Computed values

a freestanding (101)-oriented HfO2 thin film 8 cation layers thick, cut from the ferroelectric orthorhombic Pca2_1 phase (c as polar axis, positive polar surface functionalized with OH⁻ and negative one with H⁺, areal density 2 per 36 Å² each) was studied in HSE06 on r2SCAN+rVV10 geometries (remark: not checked against measurements; sensitive to the arrangement of H; the k-mesh can miss a band edge), where its ionization potential E_vac − E_VBM at the positively polarized surface equals 5.86 eV, its ionization energy of the negative polar surface equals 5.86 eV, its electron affinity χ of the positively poled surface equals 1.25 eV, its electron affinity (negative polarization face) equals 1.25 eV and its computed band gap E_g (counting any surface states) equals 4.6 eV. Within HSE06 on r2SCAN+rVV10 geometries, a substrate-free Hf0.5Zr0.5O2 film 8 cation layers thick, cut parallel to the (100) plane of the tetragonal P42/nmc crystal (bare slab biaxially strained by -3%, Hf and Zr on alternating cation planes, indices based on a 3.6 × 3.6 × 5.2 Å unit cell) (remark: not checked against measurements; the film left that phase as it relaxed, and what it became depends on the search; the k-mesh can miss a band edge) is found to have an ionisation energy I measured to the upper of the slab's two vacuum levels of 7.11 eV, an ionization energy of the surface with the lower vacuum level of 6.92 eV, an electron affinity χ on the side with the higher vacuum level of 2.48 eV, an electron affinity χ at the face with the lower vacuum level of 2.29 eV and a computed band gap E_g (counting any surface states) of 4.6 eV. Within r2SCAN+rVV10, a freestanding (101)-oriented ZrO2 thin film 8 cation layers thick, cut from the ferroelectric orthorhombic Pca2_1 phase (bulk P ∥ c, 1×2 cell, 1 × [F⁻(ads) on the +P face, substitutional F_O on the −P face] per 74 Å² cell) (remark: not checked against measurements; the k-mesh can miss a band edge) is found to have an ionization potential E_vac − E_VBM at the positively polarized surface of 6.88 eV, an ionization energy of the negative polar surface of 7.00 eV, an electron affinity χ of the positively poled surface of 3.17 eV, an electron affinity (negative polarization face) of 3.29 eV and a computed band gap E_g (counting any surface states) of 3.7 eV. Within one-shot HSE06 on r2SCAN+rVV10 orbitals and geometries, an unsupported w-ZnO(10-10) film (P6_3mc, 6 cation layers) (2×1 slab model with a 34 Å² cross section, 2 HF added to each of its two faces) (remark: not checked against measurements; sensitive to the arrangement of H; the k-mesh can miss a band edge) is found to have an ionization energy averaged over both surfaces of 9.21 eV, an E_vac − E_CBM averaged over both faces of 6.28 eV and a computed band gap E_g (counting any surface states) of 2.9 eV.